Simulation summary

gaseous Sn(NHMe)(NEtMe), name: (ethylmethylamido)(methylamido)tin by ωB97M-V//ωB97X-D3(BJ) -> change in the cation's energy on relaxing from the neutral's geometry -0.47 eV
hcp Co [P63/mmc], Zn migration by the vacancy mechanism, path: the lowest for long-range travel within one plane, on Co's site, paired with a vacancy of Co by RPBE (remark: a rival form or path lies close; this method missed its lab check) -> lowest principal value of the saddle's elastic dipole less the ground state's orientation average (positive if it expands the crystal) -1.2 eV, middle principal value of the saddle's elastic dipole less the ground state's orientation average (positive if it expands the crystal) -0.5 eV, highest principal value of the saddle's elastic dipole less the ground state's orientation average (positive if it expands the crystal) 8.0 eV